DFT results

Task: estimate the RPBE//rev-vdW-DF2 result for the reaction CCHO* → HCO* + C* on Ru(0001) (remark: not checked against measurements).
Answer: reaction energy (each species adsorbed separately) 0.01 eV